We ran r2SCAN meta-GGA on Sc$_{4}$Rh$_{3}$Pd intermetallic in P4/mmm and found that its resistivity–mean free path product along the worst axis is 20.5 ×10⁻¹⁶ Ω m².
When Zr4GeSi3 in Pm is calculated with r2SCAN meta-GGA, the zirconium 4d occupation number per atom is 3.2, the centroid of the occupied Zr 4d PDOS (E$_{F}$ = 0) is -2.36 eV, the germanium 4s occupation number per atom is 1.3, the centroid of the occupied Ge 4s PDOS (E$_{F}$ = 0) is -9.66 eV, the germanium 4p occupation number per atom is 2.9 and the centroid of the occupied Ge 4p PDOS (E$_{F}$ = 0) is -3.75 eV.
We ran r2SCAN meta-GGA on AgGe$_{13}$Si$_{17}$P in Pm and found that its density of states at the Fermi level is 0.13 per eV per atom.
When Cs$_{2}$YGaBr$_{6}$ (cesium yttrium gallium bromide) in P2$_{1}$/c is calculated with r2SCAN with spin–orbit coupling, the spin-orbit-induced spin splitting in the valence band is 0.00 meV, the linear spin-splitting coefficient for holes is 0.00 eV Å, the conduction band spin-splitting energy is 0.00 meV and the linear spin-splitting coefficient of the conduction band is 0.00 eV Å.
When Ba6NiPd2Au in R3 is calculated with r2SCAN meta-GGA, the minimum barium–nickel bond distance d$_{min}$ is 3.10 Å, the minimum barium–palladium bond distance d$_{min}$ is 3.19 Å and the minimum barium–gold bond distance d$_{min}$ is 3.29 Å.
When La2Pd4ZnSb3 in P-4m2 is calculated with r2SCAN meta-GGA, the enthalpy of formation is -0.9 eV/atom.
We ran HSE06 hybrid DFT on NiV$_{3}$(PO$_{4}$)$_{6}$ in P1 and found that its theoretical direct band gap is 1.89 eV.
We ran r2SCAN+rVV10 on NaAgPb2Br6 in R3 and found that its V$_{zz}$(Na) is 0.109 ×10²¹ V/m², its EFG asymmetry parameter η at the Na site is 0.00, its unsigned quadrupole coupling constant (QCC) of Na is 0.274 MHz, its highest ν$_{NQR}$(Na) is 0.137 MHz, its V$_{zz}$(Ag) is 0.72 ×10²¹ V/m² and its EFG asymmetry parameter η at the Ag site is 0.00.
We ran r2SCAN+rVV10 on RbNa$_{2}$Te$_{2}$ (rubidium sodium telluride) in P2$_{1}$/m and found that its mean atomic volume is 36 Å³/atom.
When MgCd2RuO6 in P21/c is calculated with r2SCAN meta-GGA, the V$_{zz}$(Ru) is 1.88 ×10²¹ V/m², the EFG asymmetry parameter η at the Ru site is 0.20, the unsigned quadrupole coupling constant (QCC) of Ru is 20.9 MHz and the highest ν$_{NQR}$(Ru) is 6.23 MHz.
We ran r2SCAN meta-GGA on Y2ScZn in Imm2 and found that its second-order elastic constant C$_{11}$ is 96.8 GPa, its second-order elastic constant C$_{12}$ is 31.3 GPa, its second-order elastic constant C$_{13}$ is 33.5 GPa, its second-order elastic constant C$_{22}$ is 104 GPa, its second-order elastic constant C$_{23}$ is 21.2 GPa and its second-order elastic constant C$_{33}$ is 105 GPa.
When Y4Ir2Ag in R-3m is calculated with r2SCAN meta-GGA, the imaginary dielectric function ε$_{2}$ (interband only) at 0.5 eV is 37, the imaginary dielectric function ε$_{2}$ (interband only) at 0.75 eV is 23, the imaginary dielectric function ε$_{2}$ (interband only) at 1 eV is 16, the imaginary dielectric function ε$_{2}$ (interband only) at 1.25 eV is 19, the imaginary dielectric function ε$_{2}$ (interband only) at 1.5 eV is 17 and the imaginary dielectric function ε$_{2}$ (interband only) at 2 eV is 14.
We ran r2SCAN+rVV10 on K2RhCl6 in Fm-3m and found that its minimum rhodium–chlorine bond distance d$_{min}$ is 2.32 Å and its minimum potassium–chlorine bond distance d$_{min}$ is 3.39 Å.
When La$_{2}$Rh$_{3}$AuSb$_{4}$ (lanthanum rhodium gold antimonide) in P-4m2 is calculated with r2SCAN meta-GGA, the imaginary dielectric function ε$_{2}$ (interband only) at 3 eV is 12 and the imaginary dielectric function ε$_{2}$ (interband only) at 5 eV is 8.2.
When CrTeSe in P3m1 is calculated with r2SCAN+rVV10, the mean atomic volume is 23 Å³/atom.
We ran r2SCAN+rVV10 shifted to the HSE06 gap on C$_{8}$H$_{10}$F$_{3}$N$_{3}$O$_{3}$ in P-1 and found that its refractive index at 589 nm in a direction 47° from the b axis is 1.45, its refractive index at 589 nm in a direction 46° from the b axis is 1.73 and its refractive index at 42° from [001] at a wavelength of 589 nm is 1.76.